Ag4WO4 (silver tungsten oxide) (F-43m, No. 216) by TASK -> theoretical excess of the least direct gap over the band gap in TASK 0.14 eV
BeCN2 (I-4m2, No. 119) by TASK -> theoretical excess of the least direct gap over the band gap in TASK 0.53 eV
Li4SiS4 (P42/nmc) by TASK -> theoretical excess of the least direct gap over the band gap in TASK 0.03 eV
Li2ZnF4 (Imma) by TASK -> theoretical excess of the least direct gap over the band gap in TASK 0.00 eV
La3ScO6 (lanthanum scandium oxide) (R-3, No. 148) by TASK -> theoretical excess of the least direct gap over the band gap in TASK 0.03 eV
Lu3ScO6 (lutetium scandium oxide) (R3, No. 146) by TASK -> theoretical excess of the least direct gap over the band gap in TASK 0.14 eV
HoScS3 (R32) by TASK (remark: 4f levels left out) -> theoretical excess of the least direct gap over the band gap in TASK 0.16 eV
NaBF4 (sodium tetrafluoroborate) (P3121, No. 152) by TASK -> theoretical excess of the least direct gap over the band gap in TASK 0.17 eV
Ag2ReO4 (silver rhenium oxide) (P3m1, No. 156) by TASK -> theoretical excess of the least direct gap over the band gap in TASK 0.18 eV
LiAlSiO4 (Imma) by TASK -> theoretical excess of the least direct gap over the band gap in TASK 0.00 eV
HgMoO4 (mercury(II) molybdate) (C2/c, No. 15) by TASK -> theoretical excess of the least direct gap over the band gap in TASK 0.27 eV
Li2ZnO2 (lithium zinc oxide) (I41/acd, No. 142) by TASK -> theoretical excess of the least direct gap over the band gap in TASK 0.00 eV
KGaF3 (potassium gallium fluoride) (R-3m, No. 166) by TASK -> theoretical excess of the least direct gap over the band gap in TASK 0.42 eV
Ag6Al2Si2O9 (P-1, No. 2) by TASK -> theoretical excess of the least direct gap over the band gap in TASK 0.03 eV
α-gallium germanium telluride by TASK -> theoretical excess of the least direct gap over the band gap in TASK 0.00 eV
Ca3ScBN4 (C2/m, No. 12) by TASK -> theoretical excess of the least direct gap over the band gap in TASK 0.04 eV